DFT results

DFT-r2SCAN gives In4GeS3 [#139] a length of lattice vector a of 5.622 Å, a c of 11.20 Å, a calculated density of 5.890 g/cm^3 and an average nearest-neighbor distance of 2.792 Å.
SevenNet-l3i5 (machine-learned potential) gives Cs3RbS2 [#115] a B0 of 13 GPa.
r2SCAN+rVV10 predicts that HfSn2S5Se [Cm] (at 1 GPa) (remark: doubtful) has a hole effective mass (harmonic mean over directions) of 0.678 mₑ.
SevenNet-l3i5 (machine-learned potential) predicts that CaSbO3 [#12] (with the lattice vectors of SrSbO3) has a B0 of 97 GPa.
DFT (LDA) predicts that Cd2MgSe2Te [P3m1] has a computed direct gap Eg,dir of 0.569 eV.
rev-vdW-DF2 predicts that Mo2PtS6 [#164] has an electronic DOS in a window of about ±0.2 eV centered on the Fermi energy of 0.290 states/eV per atom.
BEEF-vdW gives LaPt2Ni [P4/mmm] a cell volume per atom of 18.5 Å³ per atom.
DFT-r2SCAN predicts that AlHfTi2N4 [P2/m] has a mean distance between the aluminum site and the 6 closest atoms of 2.072 Å.
OFR2 gives BaSn2 [#191] a formation energy from the elements of -0.58 eV/atom.
DFT-HSE06 predicts that W2CrTe4Se2 [P3m1] (spins alternating (10-10) planes) has a computed energy gap of 0.00 eV.
DFT-HSE06 gives LaNd2SnO [#123] (+1% (001) biaxial strain) (remark: doubtful: the run may have ended in a false, metastable or unconverged electronic or spin state) an electronic DOS in a window of about ±0.2 eV centered on the Fermi energy of 0.795 states/eV per atom, a DOS spin polarization near EF of 45.49 %, a maximum site-projected spin moment of 3.165 μB and a strain-induced change in total energy of 48.47 meV atom⁻¹.
BLYP gives LaTiPt2Ge2 [P-3m1] (on the lattice of LaTiNi2Ge2) an electronic DOS in a window of about ±0.2 eV centered on the Fermi energy of 0.602 states/eV per atom.
optPBE-vdW predicts that WMo2 [#2] (at a pressure of 5 GPa) has a computed energy gap of 0.00 eV.
DFT-PBEsol gives GeSiO4 [#5] a formation energy from the elements of -2.27 eV/atom.
MVS predicts that CoNi4Ag3 [#99] has an electronic DOS in a window of about ±0.2 eV centered on the Fermi energy of 0.979 states/eV per atom, a DOS spin polarization near EF of -68.02 % and a maximum site-projected spin moment of 2.056 μB.
In the lab, MnCo2Sn (Fm-3m) shows an ordered moment of 3.6 μB (L2_1, for Mn). DFT-PBEsol gives L21 MnCo2Sn an electronic DOS in a window of about ±0.2 eV centered on the Fermi energy of 0.330 states/eV per atom, an average Fermi velocity of 5.301 10⁵ m/s, a DOS spin polarization near EF of 81.94 % and a maximum site-projected spin moment of 3.146 μB.